Calculated properties

When TlAgF6 [No. 148] is calculated with r²SCAN, the volume per atom is 14.4 Å³ per atom.
When NiFe2TiO6 [No. 146] is calculated with r²SCAN, the net spin moment is 0.80 μB/atom.
When Tl2BiF5 [No. 11] is calculated with r²SCAN, the formation energy is -2.25 eV per atom.
We ran GGA-PBE on NiV2S4 [No. 12] and found that its volume per atom is 14.8 Å³ per atom.